Ca2FeAlPO3 in P4/nmm by hybrid DFT (HSE06) => me* (lightest direction) 0.55 m₀, maximum electron effective mass m*e,max over all directions 6.6 m₀, n-type DOS effective mass 0.99 m₀, effective conduction band density of states (300 K) 2.5e+19 per cm³, hole effective mass 0.67 m₀, hole effective mass along the lightest direction 0.44 m₀
Sr₂PdAl₆ in No. 164 by DFT (r2SCAN) => V/N 21.2 Å3/atom
Sr₂ScAu₄Ga₃ in No. 115 by DFT (r2SCAN) => compression modulus 76 GPa
BiCdInCl6 in P-31c by r²SCAN+rVV10 => average Bader charge of Bi 1.75 e, average Bader charge of Cd 1.23 e, average Bader charge of In 0.85 e, average Bader charge of Cl -0.64 e
Nb₃Rh₂Pd in No. 123 by DFT (r2SCAN) => width of the energy range where the principal components of Re ε differ in sign 0.00 eV, ⟨ε2^inter⟩ (800–2500 nm) 42
BaSr2WO6 in P21/c by DFT (r2SCAN) => compression modulus 100 GPa
NaLaNiH₆ in No. 156 by hybrid DFT (HSE06) => calculated min. direct gap 2.01 eV
Lu2FeB6 in Pbam by DFT (r2SCAN) => ρλ product along the least favorable axis 64.5 ×10⁻¹⁶ Ω m²
BaPdZnIn2 in P4/nmm by DFT (r2SCAN) => minimum Pd–In interatomic distance 2.73 angstrom, minimum Zn–In interatomic distance 2.80 angstrom, minimum Ba–In interatomic distance 3.59 angstrom
C₁₅H₁₆Cl₂N₂Pd in No. 2 by r²SCAN+rVV10 shifted to the HSE06 gap => direct-transition absorption onset at α = 1 × 10⁴ cm⁻¹ 2.79 eV, calculated excess of the optical onset over the energy gap 0.03 eV, direct-transition absorption onset at α = 10 × 10⁴ cm⁻¹ 2.83 eV, linear absorption coefficient (direct transitions, 589 nm) 0.00 per μm, limiting efficiency of a 0.5-micrometre-thick solar cell based on the direct absorption spectrum 6.9 %
C₁₀H₅Cl₂NO₂ in No. 2 by r²SCAN+rVV10 => single-crystal elastic constant C24 -0.9 GPa, single-crystal elastic constant C25 -3.1 GPa, single-crystal elastic constant C26 -5.1 GPa, single-crystal elastic constant C34 0.8 GPa, single-crystal elastic constant C35 -7.8 GPa, single-crystal elastic constant C36 -1.8 GPa
Y₆Ru₂Bi in No. 71 by DFT (r2SCAN) => average Bader charge of Y 1.18 e, average Bader charge of Ru -2.57 e, average Bader charge of Bi -1.95 e
Ti4Nb4Sn3 in I4/mmm by DFT (r2SCAN) => V/N 18.4 Å3/atom
HgSH in No. 14 by DFT (r2SCAN) => non-SOC r2SCAN band gap 2.00 eV
Na2PaTi2S6 in C2/m by DFT (r2SCAN) => minimum Ti–S interatomic distance 2.52 angstrom, minimum Pa–S interatomic distance 2.66 angstrom, minimum Na–S interatomic distance 2.82 angstrom
Rb₂Ga₂P₂S₉ in No. 31 by r²SCAN+rVV10 shifted to the HSE06 gap => n (E ∥ a, λ = 589 nm) 2.13, refractive index along the b axis at 589 nm 2.18, c-axis refractive index at 589 nm 2.19
C₂₀H₁₄O₁₀Zn in No. 2 by r²SCAN+rVV10 => single-crystal elastic constant C11 40.3 GPa, single-crystal elastic constant C12 15.2 GPa, single-crystal elastic constant C13 18.2 GPa, single-crystal elastic constant C22 34.5 GPa, single-crystal elastic constant C23 6.5 GPa, single-crystal elastic constant C33 76.7 GPa
PbPa₂MoO₈ in No. 65 by DFT (r2SCAN) => 6s-projected electron count per Pb site in the occupied bands 1.8, occupied Pb 6s band center relative to the valence band maximum -6.32 eV, 6p-projected electron count per Pb site in the occupied bands 0.8, occupied Pb 6p band center relative to the valence band maximum -5.05 eV, 6d-projected electron count per Pa site in the occupied bands 1.5, occupied Pa 6d band center relative to the valence band maximum -5.07 eV
BaCuIn₂Ge in No. 107 by DFT (r2SCAN) => compression modulus 55 GPa
Li₂AgZnF₈ in No. 65 by DFT (r2SCAN) => real relative permittivity (n² − k²) at 633 nm 2.9, ε2 at 633 nm 3.1
BaCa2ZnSe4 in Cmcm by r²SCAN+rVV10 => effective mass of electrons 0.41 m₀
Sr₂GaBiAs in No. 11 by hybrid DFT (HSE06) => calculated band gap in the presence of spin-orbit coupling 0.00 eV
Hf₂Al₃Si₂ in No. 12 by DFT (r2SCAN) => ρλ product along the least favorable axis 17.3 ×10⁻¹⁶ Ω m²
KErTe₄ in No. 125 by r²SCAN+rVV10 => electron mass m* in the basal (ab) plane 0.42 m₀, electron m* (∥ c) 7.0 m₀
Cm₂ReO₅ in No. 87 by DFT (r2SCAN) => calculated band gap in the presence of spin-orbit coupling 1.08 eV
KMgAlF6 in Imma by hybrid DFT (HSE06) => calculated min. direct gap 8.94 eV, calculated band gap in the presence of spin-orbit coupling 8.72 eV
Y₂Mg₃Au₄ in No. 164 by DFT (r2SCAN) => width of the energy range where the principal components of Re ε differ in sign 0.00 eV, ⟨ε2^inter⟩ (800–2500 nm) 43
thorite (thorium(IV) silicate) by DFT (r2SCAN) => main component Vzz of the EFG tensor at Th -12.3 ×10²¹ V/m², (Vxx − Vyy)/Vzz at the Th site 0.00, size of the Th NMR quadrupolar coupling CQ 926 MHz, highest pure quadrupole resonance frequency of thorium 278 MHz, main component Vzz of the EFG tensor at Si -1.87 ×10²¹ V/m², (Vxx − Vyy)/Vzz at the Si site 0.00
MgAl in No. 51 by DFT (r2SCAN) => E_form 0.02 eV per atom
Ca₂Pd₅Ga₂Al in No. 127 by DFT (r2SCAN) => interband part of Im ε(ω) at a photon energy of 3 eV 5.5, interband part of Im ε(ω) at a photon energy of 5 eV 6.2
Mg₂SnCl₆ in No. 162 by r²SCAN+rVV10 => effective mass of electrons 1.10 m₀
HgSb₂Se₂Cl₂ in No. 12 by r²SCAN+rVV10 => minimum Sb–Se interatomic distance 2.65 angstrom, minimum Sb–Cl interatomic distance 2.82 angstrom, minimum Hg–Sb interatomic distance 3.27 angstrom